lone Cu adatom on a suspended 1H-MoS2 sheet, one layer thick, with a 21.8° tilt boundary of pentagons and heptagons with S-S bonds by RPBE on r2SCAN+rVV10 geometries (remark: the same calculation in r2SCAN+rVV10 missed its lab check) => −ΔE_ads at the most stable site, relative to the free atom 2.34 eV, energy at the penetration transition state, referenced to the free atom -2.02 eV, energy at the most stable site relative to an adatom on the pristine sheet -1.56 eV, energy at the top of the pass-through path measured from the adatom state on the pristine monolayer -1.24 eV
amorphous In-Ga-Zn oxide (In:Ga:Zn = 2:1:1), O atom (bonded to 3 In and 1 Ga; 2.56 Å from the defect) at an O vacancy (charge 0; the missing O was bonded to 2 In, 1 Ga and 1 Zn; nearest metals Zn at 1.4 Å, In at 2.3 Å, In at 2.4 Å, Ga at 2.4 Å and Zn at 3.5 Å) by HSE06 on r2SCAN geometries (remark: such values missed their lab check; a learned potential made the glass; it may ionize in a larger cell) => ¹⁷O quadrupole coupling constant (C_Q) 4.02 MHz